r2SCAN meta-GGA run on BaMnZnSe3 (Cmcm), S substitutional on Se (S_Se) (6-fold site), 1 out of 18 (remark: not the ground state) finished: lattice constant a = 4.122 Å, lattice constant b = 14.04 Å, lattice constant c = 10.37 Å, mean distance from the doped site to its nearest neighbour = 2.309 Å, change in volume per atom = -0.490 %
r2SCAN meta-GGA run on SrMnNiGe2 (I-4m2) finished: lattice constant a = 4.208 Å, lattice constant c = 10.60 Å
r2SCAN meta-GGA run on ScPtSn (P-62m) finished: lattice constant a = 7.403 Å, lattice constant c = 3.715 Å, density = 10.13 g/cm³, mean distance to the nearest neighbour = 2.794 Å, mean distance from Pt to its 9 nearest neighbours = 2.844 Å; vs lab value: a = 7.41, c = 3.62 Å (Fe2P type)
GGA-PBEsol run on Pd20Te7 (R-3) finished: lattice constant a = 11.81 Å, lattice constant c = 11.17 Å; vs lab value: a = 11.45, c = 11.4 Å (keithconnite, trigonal)